compound	space group	case	method	result
tetragonal AlTa4Si	I422	Mo_Ta, 1 in 16	r2SCAN	lattice constant a 6.237 Å; lattice constant c 5.062 Å; mean distance from the doped site to its 15 nearest neighbours 3.035 Å; change in volume per atom -0.610 %
La3AlO6	Cmc21	Se substituting for O (site 3 of 4), 1 in 24	HSE06	lattice constant a 9.477 Å; lattice constant b 11.92 Å; lattice constant c 5.675 Å; mean distance from the doped site to its nearest neighbour 2.330 Å; change in volume per atom 3.582 %
D022 NbAl3	I4/mmm	Fe substituting for Al (site 2 of 2), 1 in 27	r2SCAN	lattice constant a 3.828 Å; lattice constant c 8.588 Å; mean distance from the doped site to its 12 nearest neighbours 2.781 Å; change in volume per atom -0.174 %
monoclinic RhK2Rb2O4	C2/m	Fe_Rh, 1 in 4	r2SCAN	lattice constant a 9.252 Å; lattice constant b 6.368 Å; lattice constant c 6.489 Å; mean distance from the doped site to its 4 nearest neighbours 1.795 Å; change in volume per atom 1.903 %
tetragonal Cu3AgCa2P4	P-4m2	Sb_P (site 3 of 3), 12.5% Sb	r2SCAN	lattice constant a 4.180 Å; lattice constant c 9.949 Å; mean distance from the doped site to its 5 nearest neighbours 2.677 Å; change in volume per atom 4.660 %
BiSb3Se6	P21/m	-	HSE06	lattice constant a 11.92 Å; lattice constant b 4.041 Å; lattice constant c 12.74 Å; density 5.877 g/cm³; mean distance to the nearest neighbour 2.684 Å; β of the conventional cell 105.2 °
monoclinic ZnAg2SiO4	Pc	Ga_Zn, 1 in 4	r2SCAN	lattice constant a 5.446 Å; lattice constant b 5.465 Å; lattice constant c 8.826 Å; mean distance from the doped site to its 4 nearest neighbours 1.842 Å; change in volume per atom 0.594 %
Zr2Pd2Cu2GaAl	P-4m2	In substituting for Pd, 25% In	r2SCAN	lattice constant a 4.484 Å; lattice constant c 6.494 Å; mean distance from the doped site to its 8 nearest neighbours 2.882 Å; change in volume per atom 3.585 %
monoclinic Ga4Li20SeS15	Cm	-	HSE06	lattice constant a 12.53 Å; lattice constant b 15.65 Å; lattice constant c 9.246 Å
CaPt4Au8	C2/m	Ag substituting for Au (next to 6 Au and 4 Pt), 1 in 16	r2SCAN	lattice constant a 10.80 Å; lattice constant b 9.268 Å; lattice constant c 5.580 Å; mean distance from the doped site to its 10 nearest neighbours 2.855 Å; change in volume per atom -0.020 %
tetragonal SnCd2Se4	I-4	vanadium substituting for tin, 1 in 5	r2SCAN	lattice constant a 5.846 Å; lattice constant c 11.77 Å; mean distance from the doped site to its 4 nearest neighbours 2.352 Å; change in volume per atom -1.041 %
monoclinic Zn2HgSe3	Cc	Cd_Hg, 1 in 6	r2SCAN	lattice constant a 7.128 Å; lattice constant b 12.40 Å; lattice constant c 7.107 Å; mean distance from the doped site to its 4 nearest neighbours 2.644 Å; change in volume per atom -0.094 %
monoclinic GaIn5Sb6	P2	-	r2SCAN	lattice constant a 6.487 Å; lattice constant b 6.490 Å; lattice constant c 10.25 Å
rhombohedral AuPd2Si4	R-3m	Ge_Si (7-fold site), 1 in 28	r2SCAN	lattice constant a 3.890 Å; lattice constant c 26.32 Å; mean distance from the doped site to its 7 nearest neighbours 2.605 Å; change in volume per atom 0.402 %
monoclinic Ga4NiSc	P21/m	-	r2SCAN	lattice constant a 3.957 Å; lattice constant b 6.535 Å; lattice constant c 7.575 Å
tetragonal CdZn11Mg4Se16	I-4m2	-	HSE06	lattice constant a 8.187 Å; lattice constant c 23.19 Å